DFT results

Calculations on monazite-type CaSO$_{4}$ with r²SCAN yield a net magnetic moment of 0.00 μB per atom.